Computed values

6-layer stack of BN in Ab Bc Ca Bc Ca Bc stacking, stacking listed bottom to top, anions in uppercase
functional: rev-vdW-DF2
remark: not checked against measurements
V_2 − V_1 (mean electrostatic potential at each layer's atoms, layers numbered from the bottom): 163.0 mV
V_3 − V_2 (mean electrostatic potential at each layer's atoms, layers numbered from the bottom): 137.3 mV
V_4 − V_3 (mean electrostatic potential at each layer's atoms, layers numbered from the bottom): -130.7 mV
V_5 − V_4 (mean electrostatic potential at each layer's atoms, layers numbered from the bottom): 128.7 mV
V_6 − V_5 (mean electrostatic potential at each layer's atoms, layers numbered from the bottom): -157.1 mV

4-layer stack of GaSe in AbbA CaaC BccB CbbC stacking, stacking listed bottom to top, anions in uppercase
functional: rev-vdW-DF2
remark: not checked against measurements
V_2 − V_1 (mean electrostatic potential at each layer's atoms, layers numbered from the bottom): 36.7 mV
V_3 − V_2 (mean electrostatic potential at each layer's atoms, layers numbered from the bottom): 24.2 mV
V_4 − V_3 (mean electrostatic potential at each layer's atoms, layers numbered from the bottom): -12.8 mV

a 5-layer stack of H-MoTe2 in AbA CaC BcB CaC AbA stacking, sites lettered from the bottom, anions in capitals
functional: LDA
remark: not checked against measurements
V_2 − V_1 (mean electrostatic potential at each layer's atoms, layers numbered from the bottom): 79.6 mV
V_3 − V_2 (mean electrostatic potential at each layer's atoms, layers numbered from the bottom): 64.8 mV
V_4 − V_3 (mean electrostatic potential at each layer's atoms, layers numbered from the bottom): -64.8 mV
V_5 − V_4 (mean electrostatic potential at each layer's atoms, layers numbered from the bottom): -79.6 mV

5-layer stack of MoSe$_{2}$ in AbA BcB AbA BcB CaC stacking, stacking listed bottom to top, anions in uppercase
functional: HSE06 on r2SCAN+rVV10 geometries
remark: not checked against measurements
V_2 − V_1 (mean electrostatic potential at each layer's atoms, layers numbered from the bottom): -36.9 mV
V_3 − V_2 (mean electrostatic potential at each layer's atoms, layers numbered from the bottom): 45.1 mV
V_4 − V_3 (mean electrostatic potential at each layer's atoms, layers numbered from the bottom): -46.8 mV
V_5 − V_4 (mean electrostatic potential at each layer's atoms, layers numbered from the bottom): -54.5 mV

a 6-layer stack of WS2 in AbA CaC AbA BcB AbA BcB stacking, sites lettered from the bottom, anions in capitals
functional: HSE06 on r2SCAN+rVV10 geometries
remark: not checked against measurements
V_2 − V_1 (mean electrostatic potential at each layer's atoms, layers numbered from the bottom): 53.9 mV
V_3 − V_2 (mean electrostatic potential at each layer's atoms, layers numbered from the bottom): -48.8 mV
V_4 − V_3 (mean electrostatic potential at each layer's atoms, layers numbered from the bottom): -49.0 mV
V_5 − V_4 (mean electrostatic potential at each layer's atoms, layers numbered from the bottom): 48.3 mV
V_6 − V_5 (mean electrostatic potential at each layer's atoms, layers numbered from the bottom): -54.0 mV